Calculated properties

| Crystal | System | Method | Remark | Result |
|---|---|---|---|---|
| stepped silicon (001)-(2×1) surface, nonrebonded SB edge structure, all other surface sites capped by H | reaction Si3H8(g) → Si2H5* + SiH3* (dissociative adsorption) at two neighbouring atoms of a step's edge (bare Si and bare Si), surface supercell of 4.73 nm² | r2SCAN+rVV10 | this method missed its lab check on barriers; a spin crossing wasn't calculated | activation barrier from the adsorbed state 0.59 eV; transition-state energy relative to the separated reactants 0.13 eV; activation energy for the back reaction 2.60 eV; ΔE‡_overall, largest rise from any state to a subsequent one 0.59 eV |
| amorphous SiO2 with 4.1 OH per nm² | reaction O-H* + O-HfCl3* → (O)2HfCl2* + HCl (later ligand exchange; following O-H* + HfCl4 → O-HfCl3* + HCl; the grafted Hf is bonded to one O and one OH of the surface), 1.45 nm² cell | ωB97M-V//r2SCAN+rVV10 | r2SCAN+rVV10 missed its lab check on barriers; a higher saddle may lie on the way; one patch of a glass that a learned potential made | forward reaction barrier, Ea,fwd 0.57 eV; energy barrier of the reverse surface reaction, from adsorbed products 0.12 eV; ΔE‡_overall, largest rise from any state to a subsequent one, desorption step included 0.84 eV |